Calculated properties

At the PET-OMat-S (machine-learned potential) level, Pb_{Si} in CdI2-type silicon disulfide (1 in 9) (remark: doubtful: it includes the strain energy of another functional's geometry) shows an energy of substitution of 2.7 eV.
At the PET-MAD-S 1.6 (machine-learned potential) level, I substituting for S (3-fold site) in Bi3S4 (R-3m) (1 in 16) (remark: doubtful: it includes the strain energy of another functional's geometry) shows an energy of substitution of 0.7 eV.
At the optB88-vdW level, a (010)-oriented surface of AlGa5P4As2 (Cm, monoclinic) (11.7 Å film) shows a calculated direct band gap of 1.573 eV.
According to DFT-LDA, AlInGa2As4 (P-42m) has a calculated band gap of 0.3 eV.
At the rev-vdW-DF2 level, a (11-20)-oriented surface of ZrHfAsP (P-3m1, trigonal) (5.5 Å film) (remark: doubtful: it includes the strain energy of another functional's geometry) shows a surface energy σ of 1.9 J/m2.
According to GGA-PBEsol, holmium dodecaboride (Fm-3m, cubic) has a formation enthalpy of -0.2 eV per atom.
At the PET-OMat-S (machine-learned potential) level, a (001)-oriented surface of nickel germanide (P4/nmm, tetragonal) (9.6 Å film) shows a surface energy σ of 1.0 J/m2.
According to r2SCAN meta-GGA, a neutral O interstitial in Sc5Ir3 (P63/mcm) (32-atom cell, Ir-rich) has a formation energy of -5.7 eV.